Calculated properties

| crystal | space group | theory | result |
|---|---|---|---|
| Mn5Rh | Amm2 | r2SCAN meta-GGA | density 9.490 g/cm3; mean nearest-neighbour distance 2.446 Å; lattice parameter a 4.000 Å; unit-cell edge length b 2.531 Å; cell length c 13.05 Å; average distance from the Rh site to its 12 nearest neighbors 2.530 Å |
| Mn2GeCl6 | P-31m, No. 162 | rev-vdW-DF2 | density 3.116 g/cm3; mean nearest-neighbour distance 2.551 Å; lattice parameter a 6.483 Å; cell length c 5.785 Å; average distance from the Cl site to its 3 nearest neighbors 2.581 Å |
| C14H24Pb2 | C2/m | HSE06+D3 | density 2.265 g/cm3; mean nearest-neighbour distance 1.148 Å; lattice parameter a 14.62 Å; unit-cell edge length b 11.00 Å; cell length c 5.818 Å; interaxial angle β in the conventional cell 108.1 degrees |
| CaCoNiGa2 | P42/mmc | r2SCAN meta-GGA | density 6.013 g/cm3; mean nearest-neighbour distance 2.499 Å; lattice parameter a 3.990 Å; cell length c 10.31 Å; average distance from the Ga site to its 5 nearest neighbors 2.414 Å |